According to HSE06, HgGa2Se2Te2 (C2) has a length of lattice vector a of 8.375 Å, a b lattice parameter of 11.32 Å, a lattice parameter c of 5.991 Å, a density of 6.043 g/cm3, a mean nearest-neighbor separation of 2.533 Å and an interaxial angle β in the conventional cell of 133.2 deg.
According to HSE06, HgZn3S4 (Cm) has a length of lattice vector a of 14.53 Å, a b lattice parameter of 3.909 Å, a lattice parameter c of 6.796 Å, a density of 5.098 g/cm3, a mean nearest-neighbor separation of 2.374 Å and an interaxial angle β in the conventional cell of 117.6 deg.
According to HSE06, K2AgSb (Cmcm) has a length of lattice vector a of 10.55 Å, a b lattice parameter of 8.368 Å, a lattice parameter c of 6.332 Å, a density of 3.658 g/cm3, a mean nearest-neighbor separation of 3.153 Å and a mean K–neighbor distance (15 nearest neighbors) of 3.929 Å.
According to r²SCAN, SrMgTl2Cl6 (R-3) has a length of lattice vector a of 7.550 Å, a lattice parameter c of 17.54 Å, a density of 4.220 g/cm3 and a mean nearest-neighbor separation of 2.690 Å.
At the r²SCAN level, wolframite-type scandium niobate ([001] axis strained uniaxially by -1%) shows a length of lattice vector a of 4.844 Å, a b lattice parameter of 5.696 Å, a lattice parameter c of 5.042 Å, a density of 4.820 g/cm3, a mean nearest-neighbor separation of 1.940 Å and a distance from oxygen to the closest atom in its first coordination shell of 1.881 Å.
According to PBEsol, LaNiPdAs2 (I-4m2) has a length of lattice vector a of 4.198 Å, a lattice parameter c of 10.18 Å, a density of 8.403 g/cm3, a mean nearest-neighbor separation of 2.604 Å, a distance from palladium to the closest atom in its first coordination shell of 2.447 Å and a maximum first-shell Pd–neighbour separation r_max of 2.447 Å.
At the r²SCAN level, In2GaAl2N5 (I-4m2) shows a length of lattice vector a of 3.273 Å, a lattice parameter c of 23.34 Å, a density of 5.621 g/cm3 and a mean nearest-neighbor separation of 1.974 Å.
According to r²SCAN, Ba2Ge (Fm-3m) has a length of lattice vector a of 8.011 Å, a density of 4.487 g/cm3, a mean nearest-neighbor separation of 3.469 Å and a mean Ba–neighbor distance (4 nearest neighbors) of 3.469 Å.